the reaction Ir(EtCp)(chd)* → Ir(chd)* + (EtCp)* on Ir(111) precovered with 1.2 (EtCp) per nm² (1.61 nm² cell, chd: 1,3-cyclohexadiene) was studied in r²SCAN+rVV10//rev-vdW-DF2 (remark: the same calculation in rev-vdW-DF2 missed its lab check on clean surfaces' barriers; DFT didn't follow the whole path; the saddle is mainly another motion than the bond's breaking), where its E_TS − E_IS, with the adsorbed reactant as initial state equals 0.64 eV.
the surface reaction CCHCHCHCCHO_ads → CCCHCHCCHO_ads + H_ads on single-crystal Mo(111) was studied in rev-vdW-DF2 (remark: this method missed its lab check), where its E_TS − E_IS, with the adsorbed reactant as initial state equals 0.26 eV.
Within rev-vdW-DF2, CH3N_ad → CH3_ad + N_ad on Al-terminated γ-TiAl (110) (remark: this method missed its lab check) is found to have an E_TS − E_IS, with the adsorbed reactant as initial state of 1.09 eV.
Within optB88-vdW//rev-vdW-DF2, the reaction tmeda* → CH3N(CH2)CH2CH2N(CH3)CH3* + H* on Ni/Si-terminated NiSi(111) (tmeda: tetramethylethylenediamine) (remark: the same calculation in rev-vdW-DF2 missed its lab check) is found to have an E_TS − E_IS, with the adsorbed reactant as initial state of 1.47 eV and an energy of the activated complex relative to the reactant in the gas phase of -0.31 eV.
Within RPBE//rev-vdW-DF2, the reaction SiH(CH3)2* → SiHCH3* + CH3* on Ni(111) is found to have an E_TS − E_IS, with the adsorbed reactant as initial state of 0.77 eV.
Within RPBE//rev-vdW-DF2, the dissociation of adsorbed Ta(NH)Cl2 to adsorbed TaCl2 and NH on N-terminated ε-TaN(10-11) (remark: the saddle has no imaginary mode on a rigid slab; the barrier may be far too high, as the path may not begin at the reactant's lowest pose) is found to have an E_TS − E_IS, with the adsorbed reactant as initial state of 0.96 eV.
the reaction AlH3(N(CH3)3)* → AlH3* + N(CH3)3* on Al-terminated θ-CuAl2(001) precovered with 2.2 acac per nm² (1.83 nm² cell, acac: acetylacetonate) was studied in r²SCAN+rVV10//rev-vdW-DF2 (remark: the same calculation in rev-vdW-DF2 missed its lab check on clean surfaces' barriers; the surface itself rearranges; the layer rearranges into a higher form than its reference, and a lower one may exist; the layer has a lower arrangement that the search missed; only an estimate, as no saddle converged), where its E_TS − E_IS, with the adsorbed reactant as initial state equals 1.22 eV.
Within optB88-vdW//rev-vdW-DF2, the reaction Mo((CH3)3CN)2(N(CH3)2)2* → Mo((CH3)3CN)2(N(CH3)2)* + N(CH3)2* on Si-terminated Mo3Si(110) (remark: the same calculation in rev-vdW-DF2 missed its lab check; the barrier may be far too high, as the path may not begin at the reactant's lowest pose) is found to have an E_TS − E_IS, with the adsorbed reactant as initial state of 0.66 eV and an energy of the activated complex relative to the reactant in the gas phase of -2.53 eV.
Within RPBE//rev-vdW-DF2, the reaction Me-amd* → CH3NC(CH3)NCH2* + H* on Ru/Si-terminated CsCl-type RuSi(110) (Me-amd: N,N'-dimethylacetamidinate) is found to have an E_TS − E_IS, with the adsorbed reactant as initial state of 1.17 eV.
Within rev-vdW-DF2, the reaction PH3* → PH2* + H* on Si-terminated NiSi2(111) (remark: this method missed its lab check) is found to have an E_TS − E_IS, with the adsorbed reactant as initial state of 0.31 eV and an energy of the activated complex relative to the reactant in the gas phase of -0.07 eV.
Within rev-vdW-DF2, surface decomposition of CH3NCNCH3* to CH3NCNCH2* + H* on the Si termination of CoSi2(111) (remark: this method missed its lab check) is found to have an E_TS − E_IS, with the adsorbed reactant as initial state of 1.60 eV and an energy of the activated complex relative to the reactant in the gas phase of -0.85 eV.
Within r²SCAN+rVV10//rev-vdW-DF2, the reaction CH3N(C)CHCN(CH2)CH3* → CH3N(C)CHCN(CH)CH3* + H* on Co(0001) (remark: the same calculation in rev-vdW-DF2 missed its lab check; its magnetic state may differ from rev-vdW-DF2's) is found to have an E_TS − E_IS, with the adsorbed reactant as initial state of 0.56 eV.
Within RPBE//rev-vdW-DF2, splitting of CHCCH* into co-products CHC* and CH* on the (211) face of rhodium (remark: DFT didn't follow the whole path) is found to have an E_TS − E_IS, with the adsorbed reactant as initial state of 0.73 eV.
Within optB88-vdW//rev-vdW-DF2, the reaction CH3C(CH2)NC(CH3)NC(CH2)CH2* → CH2C(CH2)NC(CH3)NC(CH2)CH2* + H* on Ni-terminated δ-Ni2Si(100) (axes b < a < c) (remark: the same calculation in rev-vdW-DF2 missed its lab check) is found to have an E_TS − E_IS, with the adsorbed reactant as initial state of 0.82 eV.
the reaction Ru(dmbd)(CO)* → Ru(dmbd)* + CO* on Ru(10-11) (dmbd: 2,3-dimethylbutadiene) was studied in optB88-vdW//rev-vdW-DF2 (remark: the same calculation in rev-vdW-DF2 missed its lab check), where its E_TS − E_IS, with the adsorbed reactant as initial state equals 0.17 eV.
the reaction Ti(N(CH3)2)2Cl2* → Ti(N(CH3)2)2Cl* + Cl* on N/Ti-terminated TiN(100) was studied in RPBE//rev-vdW-DF2, where its E_TS − E_IS, with the adsorbed reactant as initial state equals 1.03 eV and its energy of the activated complex relative to the reactant in the gas phase equals 0.38 eV.
Within RPBE//rev-vdW-DF2, the surface reaction BHCl_ads → BH_ads + Cl_ads on single-crystal Cu(111) is found to have an E_TS − E_IS, with the adsorbed reactant as initial state of 0.64 eV.
Within optB88-vdW//rev-vdW-DF2, the reaction Ni(Cp)* → Ni(cyclo[CCHCHCHCH])* + H* on Al/Ni-terminated NiAl(110) precovered with 1.8 Ni(Cp) per nm² (lateral cell area: 1.64 nm²) (remark: the same calculation in rev-vdW-DF2 missed its lab check on clean surfaces' barriers) is found to have an E_TS − E_IS, with the adsorbed reactant as initial state of 1.95 eV and a reverse activation barrier from the separately adsorbed products of 1.02 eV.
the dissociation of adsorbed SiH2F2 into adsorbed SiH2F and F on Mo/Si-terminated tetragonal MoSi2(110) was studied in r²SCAN+rVV10//rev-vdW-DF2 (remark: the same calculation in rev-vdW-DF2 missed its lab check; it probably has a faster way to split), where its E_TS − E_IS, with the adsorbed reactant as initial state equals 0.94 eV and its energy of the activated complex relative to the reactant in the gas phase equals -0.50 eV.
Al(N(CH3)2)(Me-amd)_ad → Al(Me-amd)_ad + N(CH3)2_ad on a RhAl(110) slab with a mixed Al/Rh top layer (Me-amd: N,N'-dimethylacetamidinate) was studied in RPBE//rev-vdW-DF2, where its E_TS − E_IS, with the adsorbed reactant as initial state equals 0.88 eV.
Within r²SCAN+rVV10//rev-vdW-DF2, the reaction Rh(Me-amd)(CO)2* → Rh(Me-amd)(CO)* + CO* on Si-terminated MnP-type RhSi(011) (axes b < a < c) (Me-amd: N,N'-dimethylacetamidinate) (remark: the same calculation in rev-vdW-DF2 missed its lab check; the saddle has no imaginary mode on a rigid slab) is found to have an E_TS − E_IS, with the adsorbed reactant as initial state of 0.89 eV and an energy of the activated complex relative to the reactant in the gas phase of -3.11 eV.
the reaction Pt(cyclo[CCHCHCHCH])(CH3)3* → Pt(CH3)3* + cyclo[CCHCHCHCH]* on Si-terminated PtSi(011) (axes b < a < c) was studied in rev-vdW-DF2 (remark: this method missed its lab check), where its E_TS − E_IS, with the adsorbed reactant as initial state equals 0.71 eV.
Al(CH2CHCH2)Cl2(ads) → Al(CH2CHCH2)Cl(ads) + Cl(ads) on IrAl(110) with mixed Al/Ir termination was studied in r²SCAN+rVV10//rev-vdW-DF2 (remark: the same calculation in rev-vdW-DF2 missed its lab check), where its E_TS − E_IS, with the adsorbed reactant as initial state equals 0.28 eV and its energy of the activated complex relative to the reactant in the gas phase equals -3.01 eV.
Within RPBE//rev-vdW-DF2, the reaction SiI2OCH(CH3)2* → CH3CH(CH3)O* + SiI2* on Si-terminated C49-TiSi2(021) (axes a < c < b) is found to have an E_TS − E_IS, with the adsorbed reactant as initial state of 0.57 eV.
Within RPBE//rev-vdW-DF2, the transformation of surface-bound MoO2(NH3) into surface-bound MoO(NH2)(OH) on the Mo/N-terminated (001) facet of β-phase Mo2N is found to have an E_TS − E_IS, with the adsorbed reactant as initial state of 1.17 eV.
Within r²SCAN+rVV10//rev-vdW-DF2, the reaction Hf(N(CH3)2)(NH2)* → Hf(HN(CH3)2)(NH)* on Hf/N-terminated HfN(100) (remark: the same calculation in rev-vdW-DF2 missed its lab check; the program warned about an electronic state) is found to have an E_TS − E_IS, with the adsorbed reactant as initial state of 2.18 eV.
Within RPBE//rev-vdW-DF2, the reaction Al(CH3)2* → Al(CH3)* + CH3* on Al-terminated RuAl(100) is found to have an E_TS − E_IS, with the adsorbed reactant as initial state of 0.68 eV.
Within RPBE//rev-vdW-DF2, surface decomposition of Al(C2H5)3Cl* to Al(C2H5)3* + Cl* on the Al termination of Al3Ti(110) (remark: only an estimate, as no saddle converged; a reactant or product has no intact minimum; further bonds break past the saddle) is found to have an E_TS − E_IS, with the adsorbed reactant as initial state of 0.43 eV.
the surface reaction Al(C2H5)Br_ads → AlBr_ads + C2H5_ads at the Al/Sc-terminated (111) surface of Al3Sc was studied in optB88-vdW//rev-vdW-DF2 (remark: the same calculation in rev-vdW-DF2 missed its lab check), where its E_TS − E_IS, with the adsorbed reactant as initial state equals 1.14 eV.